An ordered monolayer of the amine C4H11N (R-NH2 → RNH2*, R = butyl) on bare monoclinic WO3(001) was studied in r2SCAN+rVV10 on rev-vdW-DF2 geometries (remark: this kind of calculation missed its lab check), where its packing density with the lower energy per molecule (1.84 vs. 3.69) equals 1.84 molecules/nm². Within r2SCAN+rVV10, Ga adatom on free-standing 1L 1H-WSe2 with one V_W point defect (where it lands from above, in a periodic sheet of 80 atoms) is found to have a highest occupied eigenvalue aligned to the electrostatic vacuum potential on the atom's side of -5.15 eV and a LUMO energy relative to the vacuum level on the atom's side of -4.68 eV. Within HISS, a Si dangling bond bonded to two C atoms and one N atom near the interface between nitrided SiO2 and 4H-SiC(11-20) (0.6 Å into the 4H-SiC from interface 1, total charge 0, reaction: Si-F + H2O → Si-OH + HF) (remark: one path at one site in one model; an end point may not be fully relaxed; more than one step, with one saddle converged; the path dips below its start; the reactants have a lower arrangement; not checked against measurements) is found to have a forward energy barrier of 1.24 eV. Within r2SCAN, a free-standing 1.09 nm thick (010) film of TiSi in Pnma (6 atomic layers) (remark: not checked against measurements) is found to have an energy ΔE above the bulk crystalline phase (T = 0 K) of 0.341 eV/atom and an energy relative to bulk, normalised to the nominal surface area (T = 0 K) of 2.02 J/m2. Within r2SCAN+rVV10, a Cl atom (bonded to Ga of the surface) of reacted SiHCl3 (split into Cl2HSi (on O and Zn) and Cl (on Ga)) on bare a-InGaZnO4 (coverage 0.86 per nm²) (remark: one small patch, and a learned potential made the glass; other products may be lower) is found to have a Cl(adsorbate)-Ga(surface) bond distance of 2.14 angstrom and a perpendicular height above the outermost heavy atom of the adsorbate-free substrate of 0.7 angstrom. The reaction NH3(g) + CH3* → NH2* + CH4(g) (exchange with a surface group; the molecule's H atom bonds to the surface group's C atom, and the rest of the molecule stays on the surface) at a surface Ga atom on otherwise uncovered (10-10) GaN at a lateral lattice strain of +3.0% (a neighbouring N bears H, 1.40 nm² cell) was studied in RPBE//r2SCAN+rVV10 (remark: not checked against measurements), where its E_ads before reaction (negative = bound) equals -0.93 eV, its reaction energy from separated reactants to separated products equals 0.09 eV, its E_rxn with the gaseous product still adsorbed, relative to the separated reactants equals 0.26 eV and its E_des of the gaseous product equals -0.16 eV. C atom occupying an interstitial site at the asymmetric Σ23 (5 -14 3)/(-5 -13 6) interface between bcc Mo grains misoriented by 40.5° (site ranked 8 of 82 from the most stable by a learned potential, 0.66 solute atoms per nm²) was studied in PBEsol (remark: not checked against measurements), where its E_seg relative to the most stable site in bulk Mo (negative if bound) equals -1.95 eV. N substituting for O at the 180° domain wall on (100) in ferroelectric orthorhombic (Pca2_1) ZrO2 (with the tetragonal pattern kept and the polar layers in register, charge -1, defect at (0.25, 0.75, 0.25) of the non-polar parent's cell, 3-fold O site, one defect per 51 Å² of wall) was studied in LDA on r2SCAN+rVV10 geometries (remark: not checked against measurements; uncorrected for its images' field, which can attract the wall), where its magnitude of the energy change of the defect from one domain to the other equals 0.005 eV. Within scalar-relativistic r2SCAN, a neutral Ir atom interacting with a neutral Bi atom in vacuum (lowest electronic state found, the interaction energy over the bare nuclei's repulsion) (remark: not checked against measurements) is found to have a φ(r = 1 Å) of 0.00420 and a φ(r = 1.1 Å) of 0.00296. the gas-phase reaction of Pt(PF3)3 with HCl giving the oxidative-addition product PtHCl(PF3)3 was studied in ωB97X-D3(BJ) (remark: the path may end in a higher isomer of the product), where its S(products) − S(reactants) at 298 K and 1 bar equals -151.2 J/(mol K) and its zero-point energy difference (products minus reactants) equals 9.6 kJ mol⁻¹. Within r2SCAN, an In atom (bonded to 6 O; 2.77 Å from the defect) (the higher in shift of 2 such) at interstitial H (charge -1; as a hydroxyl; nearest metals Zn at 2.4 Å, Zn at 2.6 Å, Ga at 2.7 Å, In at 2.8 Å and In at 2.8 Å) in a-InGaZnO (In:Ga:Zn = 4:2:3) (remark: not checked against measurements; a learned potential made the glass; metals trap two of the electrons, and in HSE06 such forms are almost never as stable as charge +1; without the cell's charged background, about 0.2 eV higher per unit of positive charge; with the core hole its sign may differ) is found to have an In 1s binding energy shift without final-state effects, relative to the In average in the defect-free film of 0.29 eV and an initial-state In 1s core-level binding energy shift relative to the same atom in the defect-free structure of 0.23 eV. Within r2SCAN+rVV10//rev-vdW-DF2, breakdown of CH3OH already adsorbed on Al/Co-terminated CoAl(110) into CH3* and OH* (remark: not checked against measurements; the slab's lower magnetic state isn't used) is found to have a ΔrE for separately adsorbed species of -1.68 eV. Within optB88-vdW on rev-vdW-DF2 geometries, an ordered monolayer of the silanetriol C11H24O3Si (O-H* + R-Si(OH)3 → O-Si(OH)2R* + H2O, R = undec-10-enyl) on α-quartz SiO2(0001) with 9.7 geminal silanols per nm² (4.87 molecules per nm², 1 per cell) (remark: not checked against measurements; the silanes aren't cross-linked; includes a rearrangement of the surface) is found to have a per-molecule reaction energy ΔEr (from the uncoated surface and gaseous reactant, ΔEr < 0 favorable) of -1.71 eV. Cu on Ga's site in β-Ga2O3 in C2/m (octahedral Ga site, neutral, 2 unpaired electrons, 1e20 defects/cm³, averaged over directions) was studied in PBEsol (partly with r2SCAN force constants) + T-matrix and Boltzmann transport (remark: the same calculation in r2SCAN missed its lab check; leaves out scattering by the defect's spin or reorientation; probably a little high, from the phonon mesh), where its loss of lattice thermal conductivity (LTC) at 300 K equals 2.7 % and its defect contribution to the thermal resistivity at 300 K equals 1.7 m K/kW. Within r2SCAN+rVV10, the reaction Cl(surface) + HF(g) → F(surface) + HCl(g) on Cl-terminated Si(111) surface, one Cl atop each top Si atom, after F substitution of 7.8 Cl nm⁻² (1.15 nm² cell) (remark: this method missed its lab check on metals) is found to have a mean energy change of the reaction on going from zero to this coverage of -0.16 eV and a ΔEr averaged over the coverage interval starting at 5.2 nm⁻² and ending at this coverage of -0.15 eV. an Al_Hf + V_O complex at the (100)-plane 180° domain wall in Pca2₁ orthorhombic Hf0.5Zr0.5O2 (with the tetragonal pattern reversed and the polar layers in register, cations ordered in planes that alternate along c, charge +1, defect at (0, 0, 0) and (-0.25, -0.25, -0.25) of the non-polar parent's cell, 3-fold O site, one defect per 51 Å² of wall, wall moving with oxygen crossing the cation plane) was studied in r2SCAN+rVV10 (remark: not checked against measurements), where its clean-wall barrier for an equal wall area equals 0.112 eV.